| compound | symmetry | experimental value | functional | result |
|---|---|---|---|---|
| MoAlB MAB phase | - | density 6.373 g/cm³ | PBEsol | crystal density 6.46 g/cm3; DOS(EF) 0.24 per eV per atom |
| BaAl2F8 | I-42m, no. 121 | - | r2SCAN | crystal density 3.72 g/cm3; cohesive energy 5.45 eV atom⁻¹ |